DFT results

crystal	space group	case	method	formation energy E_f [eV]
Zr₂GeSiO₈	P-4m2, No. 115	neutral Ge(Zr), 24-atom supercell, referenced to the pure elements	MACE-MPA-0 (machine-learned potential)	5.36